First-principles data

- α-cristobalite SiO$_2$(101) slab terminated by 4.9 single Si–OH groups per nm² of surface, etch step (*CH2)(*O)2SiF + H(g) → (*CH2)(*O)SiF• + *OH (H• breaking the Si-O back bond, from the O side; CH2 in place of one of the site's O neighbours), simulation cell of 1.63 nm²: HSE06-D3(BJ)//r²SCAN+rVV10 calculated E$_g$ of the thin slab before reaction, surface states included 7.74 eV, highest occupied orbital energy of the initial slab on the absolute vacuum scale -9.10 eV, slab LUMO energy vs. vacuum before the reaction step -1.35 eV, calculated thin-slab band gap including surface states after the reaction step and removal of any gaseous product 3.18 eV, E$_{HOMO}$ of the reacted slab (E$_{vac}$ = 0, any gas product removed) -5.71 eV, lowest unoccupied orbital energy ε$_{LUMO}$ of the slab relative to E$_{vac}$ (post-step, any volatile product removed) -2.53 eV